AlFe₈ (I4/mmm) was studied in r2SCAN, where its magnetic moment equals 2.3 μB per atom.
Within r2SCAN, MgHf4N5 (I4/m) is found to have a magnetic moment of 0.0 μB per atom.
Ta7S12 (Pnnm) was studied in r²SCAN+rVV10 (remark: the magnetic order is undecided), where its magnetic moment equals 0.0 μB per atom.
Within r2SCAN, Ti₄ScN₆ (C2/m) is found to have a magnetic moment of 0.0 μB per atom.
Within r2SCAN, ZrHfO (P2₁/c) is found to have a magnetic moment of 0.0 μB per atom.
ZnLa₂BaO₅ (I4/mcm) was studied in r2SCAN, where its magnetic moment equals 0.0 μB per atom.
FeF3 (Fd-3m) was studied in r²SCAN+U, where its magnetic moment equals 0.0 μB per atom.
Within r²SCAN+rVV10, stannite-type HgCu₂GeTe₄ is found to have a magnetic moment of 0.0 μB per atom.
Within r2SCAN, Pt2TiSi (Cmcm) is found to have a magnetic moment of 0.0 μB per atom.
Within r2SCAN, Fe₃Zr₂Si (P6₃/mmc) is found to have a magnetic moment of 0.7 μB per atom.
Within r2SCAN, Ga₅Ag₁₂Ca₂ (R3̄m) is found to have a magnetic moment of 0.0 μB per atom.
MgLi (Imma) was studied in r²SCAN+rVV10, where its magnetic moment equals 0.0 μB per atom.
Nb6Mo5Ru (Immm) was studied in r2SCAN, where its magnetic moment equals 0.0 μB per atom.
Within r2SCAN, Mg4Rh3Zn (I4/mmm) is found to have a magnetic moment of 0.0 μB per atom.
LiPN₂ (I4̄2d) was studied in r²SCAN+rVV10, where its magnetic moment equals 0.0 μB per atom.
AlCo₂Gd₂C (Immm) was studied in r2SCAN (remark: the magnetic order is undecided), where its magnetic moment equals 0.0 μB per atom.